crystal; symmetry; case; theory; remark; vacuum work function [eV]
Pt5Mo(0 1 0) surface; Cmmm, No. 65; d_slab = 11.8 Å; DFT-r2SCAN; -; 5.2
ZnCuPt2(1 0 0) surface; I4/mmm, No. 139; d_slab = 7.9 Å; DFT-r2SCAN; -; 5.0
BaPt4In6; I-42m; (001) surface, 5.0 Å film; HSE12; -; 4.0
TiZr2HfN4(11-20) surface; P-6m2, No. 187; d_slab = 6.2 Å; optB88-vdW; -; 3.9
Co2Ni2Cu; P-3m1; (10-10) surface, 8.5 Å film; optPBE-vdW; -; 4.7
Cu2Y3(1 0 0) surface; Cmmm, No. 65; d_slab = 6.6 Å; DFT-HSE06; -; 3.0
ScNb2B6; P6/mmm; (10-10) surface, 4.6 Å film; DFT-HSE06; -; 4.8
GaAuZr(1 1 0) surface; Pnma, No. 62; d_slab = 5.2 Å; DFT-HSE06; -; 4.3
Zr4HfC4N(1 1 0) surface; I4/mmm, No. 139; d_slab = 9.3 Å; DFT-PBEsol; -; 3.6
dizirconium silicide (Zr2Si); I4/mmm, No. 139; (1 0 0) surface, d_slab = 3.9 Å; SG4; -; 3.5
NiV5(0 1 0) surface; Cmmm, No. 65; d_slab = 6.0 Å; DFT-PBEsol; -; 4.8
ScFe4As2; P42/mnm; (100) surface, 10.4 Å film; DFT-r2SCAN; doubtful; 4.5
W4C3(11-20) surface; R-3m, No. 166; d_slab = 7.5 Å; DFT-HSE06; -; 4.5
CsCl-type TlLi(1 1 0) surface; -; d_slab = 7.2 Å; DFT-HSE06; doubtful; 3.7
ZrTi3Ge2; I4mm; (100) surface, 5.6 Å film; HSEsol; -; 3.8
Cu5AgNi(11-20) surface; R3m, No. 160; d_slab = 3.9 Å; DFT-r2SCAN; -; 4.4